## Ir<sub>3</sub>Ge (Pm-3m, no. 221), cell parameters taken from Ni<sub>3</sub>Ge
HISS results
bulk modulus: 998 GPa

## YPd<sub>2</sub> (Fd-3m, no. 227)
GGA-PBEsol results
bulk modulus: 138 GPa

## bismuth bromide (R-3, no. 148)
LDA results
bulk modulus: 13 GPa

## InGaS<sub>3</sub> (P6<sub>3</sub>/mmc, no. 194)
MACE-MPA-0 (machine-learned potential) results
bulk modulus: 79 GPa

## Ir<sub>3</sub>AgCu<sub>2</sub>Al<sub>2</sub> (Pmmm, no. 47)
HSE results
bulk modulus: 208 GPa

## CoCu4 (P42/m)
EAM (force field) results
bulk modulus: 132 GPa

## Al<sub>3</sub>PAs<sub>2</sub> (I-4m2, no. 119)
GGA-PBEsol results
bulk modulus: 77 GPa

## CaCrCl<sub>6</sub> (R-3, no. 148)
GGA-PBEsol results
bulk modulus: 25 GPa

## Ru6Al5Si (Cmmm)
PET-MAD-S 1.6 (machine-learned potential) results
bulk modulus: 208 GPa

## Nb<sub>2</sub>FeNi<sub>9</sub> (P4/mmm, no. 123)
MACE-MPA-0 (machine-learned potential) results
bulk modulus: 207 GPa

## Sr2AuAl (Amm2)
HSE results
bulk modulus: 32 GPa

## CoPd2Cu3Sn6 (P3m1)
MACE-MPA-0 (machine-learned potential) results
bulk modulus: 85 GPa

## Ti<sub>2</sub>Co<sub>8</sub>Zn<sub>3</sub>InGa<sub>2</sub> (I4/mmm, no. 139)
PET-OMat-S (machine-learned potential) results
bulk modulus: 165 GPa

## Y<sub>2</sub>Ga<sub>4</sub>AlInN<sub>8</sub> (Amm2, no. 38)
PET-OMat-S (machine-learned potential) results
bulk modulus: 138 GPa

## BaCuBi (P6<sub>3</sub>/mmc, no. 194)
MACE-MPA-0 (machine-learned potential) results
bulk modulus: 39 GPa

## MnAl6Si2 (P-62m)
HISS results
bulk modulus: 112 GPa

## Fe<sub>3</sub>As (P6<sub>3</sub>/mmc, no. 194)
GGA-PBEsol results
bulk modulus: 140 GPa

## gallium vanadate (Cmcm, no. 63)
MACE-MPA-0 (machine-learned potential) results
bulk modulus: 87 GPa

## Sr4CuAuBi2 (P4/mmm)
GGA-PBEsol results
bulk modulus: 38 GPa

## Co<sub>5</sub>Pd<sub>2</sub>Ni<sub>5</sub> (C2/m, no. 12)
EAM (force field) results
bulk modulus: 168 GPa

## 2H-WSSe (P63mc)
rev-vdW-DF2 results
bulk modulus: 50 GPa

## VMnFeIn (F-43m, no. 216)
GGA-PBEsol results
remark: doubtful
bulk modulus: 197 GPa

## Ba<sub>6</sub>Zn<sub>2</sub>GaIn<sub>3</sub> (Immm, no. 71)
PET-OMat-S (machine-learned potential) results
bulk modulus: 23 GPa

## Co<sub>4</sub>CuPt<sub>3</sub> (Cm, no. 8)
MACE-MPA-0 (machine-learned potential) results
bulk modulus: 209 GPa